crystal, symmetry, case, theory, remark, result
In3Co3Pd2, No. 189, -, SCAN, -, net magnetic moment 0.65 μB per atom
3R-tantalum diselenide, No. 160, under 4 GPa, HSE06+D3(BJ), without LO-TO splitting, highest zone-center phonon frequency 277 cm⁻¹
ZnNiPtHf, No. 216, +1% (111) biaxial strain, HSE12+SOC, -, volume 15.3 Å³ per atom
Mo4W, No. 12, -, DFT-PBEsol, -, volume 15.4 Å³ per atom